wurtzite AlN [P6_3mc], tungsten atom occupying an aluminum lattice site, charge -1, spin 2, about Cs symmetry, nucleus: N with 3 Al at 1.83 to 1.86 Å and 1 W at 2.16 Å, 2.16 Å from the atom with the most spin, mean of 2 alike | DD-PBE0 on HSE06 geometries (remark: sensitive to the k-mesh) | isotropic ¹⁴N hfcc 2.99 MHz | ¹⁴N anisotropic hyperfine constant b (A∥ = a + 2b) -0.44 MHz | net spin within the atom's Voronoi cell 0.156 electrons